First-principles data

compound; symmetry; case; method; remark; substitution energy [eV]
CoNi3Si8; Fmmm; antimony-for-silicon substitution, substitution level 1/16; DFT (PBEsol); -; 2.1
Ni4Cu3Al; Pmm2; mercury-for-aluminum substitution, substitution level 1/4; SOGGA; -; 2.1
Y2GaSnGe; P21/m; aluminum-for-gallium substitution, substitution level 1/6; PET-OMAD-S (machine-learned potential); -; 0.4
PtNb2Te6; C2/m; zirconium-for-niobium substitution, substitution level 1/10; HSE06 hybrid DFT; doubtful: it includes the strain energy of another functional's geometry; -1.0
HfSe; I41md; bismuth-for-hafnium substitution, substitution level 1/18; mBEEF; doubtful: it includes the strain energy of another functional's geometry; 4.2
ScSbSe2Te; P1; chlorine-for-tellurium substitution (next to 2 Sb and 1 Sc), substitution level 1/6; DFT-LDA; doubtful: it includes the strain energy of another functional's geometry; -0.5
Hf5In2; P-1; lead-for-indium substitution, substitution level 1/8; r2SCAN meta-GGA; -; 0.4
Ni3B; P1; Fe substituting for Ni (next to 3 B and 10 Ni), 1 in 24; HSE06 hybrid DFT; doubtful: it includes the strain energy of another functional's geometry; -1.7
Ti3Si5C8; Pm; Ge substituting for C (site 3 of 8), 1 in 16; r2SCAN+rVV10; doubtful: it includes the strain energy of another functional's geometry; 3.7
Y6NiIn2; P-62m; lutetium-for-yttrium substitution (14-fold site), substitution level 1/18; r2SCAN+SOC; -; 0.0
chalcopyrite AgAlSe2; -; sulfur-for-selenium substitution, substitution level 1/16; r2SCAN-L; doubtful: it includes the strain energy of another functional's geometry; -0.4
Cu2ZnSiSSe3; Cm; In substituting for Zn, 1 in 4; SevenNet-0 (machine-learned potential); -; 0.5
Cu4In3GaO8; P2/m; chlorine-for-oxygen substitution (site 3 of 4), substitution level 1/16; r2SCAN meta-GGA; -; 3.3
ZrSeTe; Cm; chlorine-for-tellurium substitution (site 1 of 4), substitution level 1/12; PET-OMat-S (machine-learned potential); doubtful: it includes the strain energy of another functional's geometry; -1.5
Pd3In7; Im-3m; gallium-for-palladium substitution, substitution level 1/12; DFT (PBEsol); doubtful; 1.8
HfZrV4; F-43m; sodium-for-hafnium substitution, substitution level 1/4; DFT (PBEsol); -; 2.7
RhPd7; Fm-3m; Cu substituting for Rh, 1 in 4; r2SCAN meta-GGA; doubtful: it includes the strain energy of another functional's geometry; -0.3
zinc blende GaN; -; rhodium-for-gallium substitution, substitution level 1/16; r2SCAN+rVV10; -; 5.0
In5NAs3Sb; R3m; selenium-for-antimony substitution, substitution level 1/4; HSE06 hybrid DFT; -; -1.2
In4Ga2AlP7; R3m; cadmium-for-indium substitution (site 3 of 4), substitution level 1/12; HSE06 hybrid DFT; -; 1.3
TaSe2; -; antimony-for-tantalum substitution in a sheet, substitution level 1/12; MACE-MPA-0 (machine-learned potential); -; 2.7
Ca2Zn4Ga3Al; C222; germanium-for-gallium substitution (5-fold site), substitution level 1/9; DFT (PBEsol); -; -0.2
Pt2Si3; P63/mmc; germanium-for-platinum substitution, substitution level 1/12; OFR2; doubtful: it includes the strain energy of another functional's geometry; 2.5
Sr2TiPbO6; P21/c; fluorine-for-oxygen substitution (site 2 of 3), substitution level 1/24; AM05; doubtful: it includes the strain energy of another functional's geometry; -1.5
MgCdHg6S8; P-42m; Br substituting for S (next to 1 Cd and 3 Hg), 1 in 16; DFT (PBEsol); -; 0.0
MgScZr2C; P4/mmm; O substituting for C, 1 in 6; MACE-MPA-0 (machine-learned potential); -; -4.4
Ag2GeSeTe2; Cm; B substituting for Ge, 1 in 6; DFT-LDA; doubtful: it includes the strain energy of another functional's geometry; 0.9
Sn4Sb3Te; Cmmm; I substituting for Te, 1 in 4; PET-MAD-S 1.6 (machine-learned potential); -; -0.2
Mg2TiO4; Pbam; niobium-for-titanium substitution, substitution level 1/4; DFT (PBEsol); doubtful; 1.8
PdPtCo2Ge2; P4mm; Al substituting for Ge (next to 4 Co, 1 Pd and 4 Pt), 1 in 8; HSE06 hybrid DFT; doubtful: it includes the strain energy of another functional's geometry; -1.7
MgTaIrZn; F-43m; ruthenium-for-iridium substitution, substitution level 1/8; DFT (PBEsol); -; 0.9
Ti2Si3C5; Imm2; nitrogen-for-carbon substitution (next to 4 Si), substitution level 1/25; r2SCAN+rVV10+SOC; doubtful: it includes the strain energy of another functional's geometry; -1.6